Calculated properties

pyrite-type MgTe2 (Pa-3)
functional: r2SCAN+rVV10
density ρ: 5.31 g cm⁻³
decomposition energy ΔEd (compound minus competing phases): -27 meV atom⁻¹
energy of cohesion: 2.97 eV/atom

Cs6Ta5ReOCl2F32 (P1)
functional: r2SCAN+rVV10
density ρ: 4.96 g cm⁻³
decomposition energy ΔEd (compound minus competing phases): 37 meV atom⁻¹
energy of cohesion: 5.18 eV/atom

YVO4 (I41/amd)
functional: DFT (r2SCAN)
density ρ: 4.24 g cm⁻³
decomposition energy ΔEd (compound minus competing phases): -203 meV atom⁻¹
energy of cohesion: 6.64 eV/atom
experimental value: density = 4.22 g/cm³ (298 K)

LiMgScWN4 (Pc)
functional: DFT (r2SCAN)
density ρ: 5.39 g cm⁻³
decomposition energy ΔEd (compound minus competing phases): 45 meV atom⁻¹
energy of cohesion: 5.51 eV/atom

SiTe2 (I41/acd)
functional: DFT (r2SCAN)
density ρ: 4.34 g cm⁻³
decomposition energy ΔEd (compound minus competing phases): 13 meV atom⁻¹
energy of cohesion: 3.16 eV/atom
experimental value: SiTe2 (CdI2 type, P-3m1): density = 4.39 g/cm³ (pycnometry)

Ni3ZnAl2 (P-3m1)
functional: DFT (r2SCAN)
density ρ: 6.99 g cm⁻³
decomposition energy ΔEd (compound minus competing phases): 5 meV atom⁻¹
energy of cohesion: 4.30 eV/atom
electronic DOS g(EF): 0.47 per eV per atom

FeBe4Al (F-43m)
functional: DFT (PBEsol)
density ρ: 3.74 g cm⁻³
decomposition energy ΔEd (compound minus competing phases): -29 meV atom⁻¹
electronic DOS g(EF): 0.62 per eV per atom

GdCuO2 (P63/mmc)
functional: DFT (r2SCAN)
density ρ: 6.56 g cm⁻³
decomposition energy ΔEd (compound minus competing phases): 21 meV atom⁻¹
energy of cohesion: 5.90 eV/atom

LiRh3Ge6 (P-3m1)
functional: DFT (r2SCAN)
density ρ: 7.87 g cm⁻³
decomposition energy ΔEd (compound minus competing phases): 79 meV atom⁻¹
energy of cohesion: 4.43 eV/atom
electronic DOS g(EF): 0.27 per eV per atom

Sr4Ga2Al3Ge18 (P23)
functional: DFT (r2SCAN)
density ρ: 5.02 g cm⁻³
decomposition energy ΔEd (compound minus competing phases): 63 meV atom⁻¹
energy of cohesion: 3.71 eV/atom
electronic DOS g(EF): 0.34 per eV per atom

LuNi2Cu2Be (Cmmm)
functional: DFT (PBEsol)
density ρ: 9.31 g cm⁻³
decomposition energy ΔEd (compound minus competing phases): 57 meV atom⁻¹
electronic DOS g(EF): 0.52 per eV per atom

Ti3Nb2B2 (Cmmm)
functional: DFT (r2SCAN)
density ρ: 6.09 g cm⁻³
decomposition energy ΔEd (compound minus competing phases): 85 meV atom⁻¹
energy of cohesion: 6.04 eV/atom
electronic DOS g(EF): 0.99 per eV per atom

Ag2MgSiO4 (I-4)
functional: DFT (r2SCAN)
density ρ: 5.32 g cm⁻³
decomposition energy ΔEd (compound minus competing phases): 32 meV atom⁻¹
energy of cohesion: 4.88 eV/atom

W12Si23Bi4As (I4/mmm)
functional: DFT (r2SCAN)
density ρ: 10.02 g cm⁻³
decomposition energy ΔEd (compound minus competing phases): 22 meV atom⁻¹
energy of cohesion: 5.62 eV/atom
electronic DOS g(EF): 0.16 per eV per atom

Ca3Ta2Si (P4/nmm)
functional: DFT (r2SCAN)
density ρ: 5.29 g cm⁻³
decomposition energy ΔEd (compound minus competing phases): 147 meV atom⁻¹
energy of cohesion: 4.63 eV/atom
electronic DOS g(EF): 0.67 per eV per atom

BaAu2SiS4 (I222)
functional: DFT (r2SCAN)
density ρ: 5.76 g cm⁻³
decomposition energy ΔEd (compound minus competing phases): 26 meV atom⁻¹
energy of cohesion: 4.17 eV/atom